Simulation summary

gaseous NiF(dmap), name: (1-dimethylamino-2-propoxo)fluoronickel by G0W0@ωB97X-D3(BJ)//ωB97X-D3(BJ) (remark: not checked against measurements) => binding energy of occupied level 13 counted down from the HOMO, degenerate levels counted once 12.4 eV, binding energy of occupied level 14 counted down from the HOMO, degenerate levels counted once 12.7 eV, binding energy of occupied level 15 counted down from the HOMO, degenerate levels counted once 12.8 eV, binding energy of occupied level 16 counted down from the HOMO, degenerate levels counted once 13.0 eV, binding energy of occupied level 17 counted down from the HOMO, degenerate levels counted once 13.1 eV, binding energy of occupied level 18 counted down from the HOMO, degenerate levels counted once 13.3 eV